DFT results

Rh2BiPS2 (P21) was studied in HSE, where its formation energy equals -0.66 eV/atom.
Within HSE, CaMg3 (P63/mmc) (remark: doubtful: it includes the strain energy of another functional's geometry) is found to have a formation energy of -0.04 eV/atom.
Sr2PdAuZn2 (Pmc21) was studied in r2SCAN+D3(BJ), where its formation energy equals -0.57 eV/atom.
Ba2CaMg3 (P4/mmm) was studied in HSE, where its formation energy equals -0.06 eV/atom.
Ag4Zn4Al3GaTe12 (P1) was studied in PET-OMat-S (machine-learned potential), where its formation energy equals -0.38 eV/atom.
TiSnS3Se (Imm2) was studied in HSE (remark: doubtful: it includes the strain energy of another functional's geometry), where its formation energy equals -0.86 eV/atom.
CoAg2Cu (P3m1) was studied in LDA (remark: doubtful: it includes the strain energy of another functional's geometry), where its formation energy equals 0.24 eV/atom.
TiSe (P-6m2) was studied in GGA-PBEsol, where its formation energy equals -1.26 eV/atom. When TiSe (phase not stated) is measured, the formation enthalpy is -222 kJ/mol (298.15 K, provisional value, uncertainty 42 kJ/mol, phase homogeneity range uncertain, calorimetry).
Cd4ZnS4Te (R3m) was studied in HSE, where its formation energy equals -0.72 eV/atom.
Within SevenNet-l3i5 (machine-learned potential), CrCuAl (P4/nmm) is found to have a formation energy of -0.22 eV/atom.
Within GGA-PBEsol, Ba5Se3STe (Cm) is found to have a formation energy of -2.01 eV/atom.
Y2CI2 (R-3m) was studied in rSCAN (remark: doubtful: it includes the strain energy of another functional's geometry), where its formation energy equals -1.30 eV/atom.
Within MACE-MPA-0 (machine-learned potential), Zr6C5O (C2/m) is found to have a formation energy of -1.22 eV/atom.
Within r²SCAN, CaPtGa2 (Cmcm) is found to have a formation energy of -0.85 eV/atom.
Within r²SCAN, Hg2ZnTe3 (Cc) is found to have a formation energy of -0.31 eV/atom.
MgCd2Se3 (Imm2) was studied in HSE, where its formation energy equals -0.97 eV/atom.
Ta3Mo (Imma) was studied in HSE (remark: doubtful: it includes the strain energy of another functional's geometry), where its formation energy equals -0.08 eV/atom.
Within MS1, PdZrMoSe6 (Cm) (remark: doubtful: it includes the strain energy of another functional's geometry) is found to have a formation energy of -0.65 eV/atom.
HfTiSn (P-62m) was studied in BLYP (remark: doubtful: it includes the strain energy of another functional's geometry), where its formation energy equals -0.14 eV/atom.
Within PET-MAD-S 1.6 (machine-learned potential), ScAg5 (F-43m) is found to have a formation energy of -0.06 eV/atom.
Within HSE, Pd5AuCu2 (I4/mmm) is found to have a formation energy of -0.13 eV/atom.
RuCu5 (C2/m) was studied in PET-OMAD-S (machine-learned potential), where its formation energy equals 0.14 eV/atom.
Within TM, V2CrC2 (Cmc21) (remark: doubtful: it includes the strain energy of another functional's geometry) is found to have a formation energy of -0.43 eV/atom.
Co3RuAg6Cu6 (Pm) was studied in MACE-MPA-0 (machine-learned potential), where its formation energy equals 0.27 eV/atom.